First-principles data

| Compound | Case | Method | Remark | Result |
|---|---|---|---|---|
| InGaZnO4 with an amorphous structure | 11 O atoms (those within 4 Å of the defect) at an O vacancy (charge +2; the missing O was bonded to 3 In and 1 Ga; nearest metals Ga at 2.2 Å, In at 2.2 Å, In at 2.3 Å, In at 2.6 Å and Ga at 3.4 Å) | r2SCAN meta-GGA | not checked against measurements; a learned potential made the glass; without the cell's charged background, about 0.2 eV higher per unit of positive charge | site-averaged initial-state O 1s CLBE shift relative to the same sites without the defect 0.25 eV |
| electron-impact ion-pair formation of Ru⁺ and I⁻ from gas-phase RuI | - | PBE0-D3(BJ)//ωB97X-D3(BJ) | not checked against measurements; includes a large, rough spin-orbit shift; an atom's spin-orbit lowering may be too small | thermochemical threshold E_th(0 K) 6.92 eV |
| α-AlF3(01-12) carrying one AlF3 adspecies | reaction Al(C2H5)* + F* + Zn(C2H5)2(g) → Al(C2H5)2* + ZnF(C2H5)(g) at the added Al atom (originally bonded to 5 F), 1.92 nm² supercell | rev-vdW-DF2//r2SCAN+rVV10 | not checked against measurements; a state may be metastable | ΔE of ligand uptake 1.00 eV |
| gallium zinc oxide (amorphous, 1 Ga per 5 Zn) | Ga atom (neighbours O at 1.83, 1.84 and 1.89 Å; nearest metal Zn at 2.96 Å; 1.78 Å from the defect) with the most spin in its sphere at an O vacancy (charge +1; the missing O was bonded to 1 Ga and 2 Zn; nearest metals Ga at 1.8 Å, Zn at 1.9 Å, Zn at 2.6 Å, Zn at 2.8 Å and Zn at 2.9 Å) | HSE06 on r2SCAN geometries | not checked against measurements; a learned potential made the glass; this method's Ga and In couplings were 30 to 70% too small in two measured radicals; the isotropic part lacks core polarization; this form is never the stable one in HSE06 | ⁶⁹Ga isotropic hyperfine coupling constant 1762 MHz; ⁶⁹Ga principal HFCC (smallest in magnitude) 1693 MHz; intermediate-magnitude principal value of the ⁶⁹Ga hyperfine tensor 1694 MHz; ⁶⁹Ga hyperfine coupling A_zz (largest-magnitude principal value) 1899 MHz |